{"compound": "SSn2Te", "space_group": "R-3m", "system": "at 2 GPa", "method": "rVV10", "volume [Å³ per atom]": 28.3}
{"compound": "Al3C2GaO2", "space_group": "Fmm2", "system": "uniaxially strained by -1.6% along [010]", "method": "HSE", "volume [Å³ per atom]": 11.3}
{"compound": "FeNi2Te4", "space_group": "C2/m", "system": "at 2.5 GPa", "method": "N12", "volume [Å³ per atom]": 18.3}
{"compound": "YNiAl", "space_group": "P-62m", "method": "LAK", "volume [Å³ per atom]": 18.7}